Task: estimate the transition-state theory on r²SCAN+rVV10 result for bis(ethylcyclopentadienyl)ruthenium adsorbed on a full inhibitor layer of HCOOH (bound by HCOOH + OH* → CHO2* + H2O; 1.4 per nm²) on methylated amorphous SiO2 as a model for SiOCH, with 2.8 Si–CH3 nm⁻² and 1.4 OH nm⁻² (1.45 nm² cell, gas at 10 Pa) (remark: not checked against measurements; one patch of a glass that a learned potential made; the slab may have a lower form; with estimated vibrations).
Answer: log10 of the equilibrium site occupancy (fraction of sites) by the intact molecule at 250 °C, neglecting reactions -8.7